Within PBE+D2, a 2D sheet of niobium disulphide [P3̄m1, trigonal] (thickness of 4 layers) is found to have a work function φ of 5.40 eV.
The (110) surface plane of Ta-W-Mo compound TaWMo₂ [Fm3̄m, cubic] (6.7 Å slab) was studied in PBEsol, where its work function φ equals 4.77 eV.
Within PBE+D3(BJ), a 2D sheet of BrClOV [Imm2, orthorhombic] (thickness of 3 layers) (remark: doubtful) is found to have a work function φ of 5.85 eV.
Within PBEsol, the (100) surface plane of TiNiGe₂ (titanium nickel germanide) [Pmn2₁, orthorhombic] (5.8 Å slab) is found to have a work function φ of 4.52 eV.
Within RPBE, a (0001)-cut slab of Fe-Co compound FeCo₂ (approx. thickness: 12 Å, orientation: {111} (parent cubic basis)) is found to have a work function φ of 4.77 eV.
The (112̄0) surface plane of CoNiSi₄ (cobalt nickel silicide) [R3̄m, rhombohedral] (9.4 Å slab) was studied in WC, where its work function φ equals 4.93 eV.
Within LDA, the (010) surface of InGaSb2 [Cm] (11.4 Å film) is found to have a work function φ of 4.54 eV.
Within LDA, a 2D sheet of S₂Se₂SnZr [P2/m, monoclinic] (thickness of 2 layers) is found to have a work function φ of 6.28 eV.
Within r²SCAN+rVV10, a 2D sheet of TaMoSe₄ (tantalum molybdenum selenide) [Cm, monoclinic] (1 ML) is found to have a work function φ of 5.61 eV.
As measured, TaN (phase not stated) has a work function of 4.3 eV (film, approximate, gate metal). Within PBE, the (112̄0) surface plane of WC-type tantalum mononitride (10.3 Å slab) is found to have a work function φ of 4.43 eV.
Within PBE, the (110) surface plane of titanium monosilicide [Fm3̄m, cubic] (3.6 Å slab) is found to have a work function φ of 4.56 eV.
The (110) surface plane of B2 RuTi (6.5 Å slab) was studied in r²SCAN+rVV10, where its work function φ equals 4.71 eV.
A (111)-cut slab of niobium metal (thickness t ≈ 10 Å) was studied in PBEsol, where its work function φ equals 3.99 eV.
Within PBEsol, a (11-20) film of CoPd (about 8 Å thick) is found to have a work function φ of 4.69 eV.
Within PBE, the (110) surface plane of Fe-Co compound Fe₂Co [Cmme, orthorhombic] (4.6 Å slab) is found to have a work function φ of 4.33 eV.
Measurements on ZrC (Fm-3m) find a work function of 3.8 eV. The (001) surface of rock-salt ZrC [Fm-3m] (14.0 Å film) was studied in r²SCAN+rVV10, where its work function φ equals 4.14 eV.
Within PBEsol, the (100) surface of Ti2Mo2CN [Imm2] (6.3 Å film) is found to have a work function φ of 3.84 eV.
Within PBEsol, the (101̄0) surface plane of Ti₂NbN₃ (titanium niobium nitride) [P3̄m1, trigonal] (7.8 Å slab) is found to have a work function φ of 4.01 eV.
Within r²SCAN+SOC, the (111) surface plane of alpha′-Ag₃In [Pm3̄m, cubic] (9.8 Å slab) is found to have a work function φ of 4.40 eV.
The (112̄0) surface plane of Fe-Co compound FeCo₅ [P6̄m2, hexagonal] (6.1 Å slab) was studied in r2SCAN, where its work function φ equals 4.43 eV.
The (112̄0) surface plane of L11 CuNi (3.7 Å slab) was studied in PBEsol, where its work function φ equals 4.62 eV.
Within PBEsol, a (10-10) film of ZrN (about 11 Å thick) is found to have a work function φ of 4.03 eV.
The (001) surface plane of Fe-Ni compound Fe₃Ni₂ [Immm, orthorhombic] (20.0 Å slab) was studied in PBE, where its work function φ equals 4.44 eV.
The (100) surface plane of Hf₃Si₂ (hafnium silicide) [P4/mbm, tetragonal] (10.5 Å slab) was studied in r2SCAN, where its work function φ equals 3.84 eV.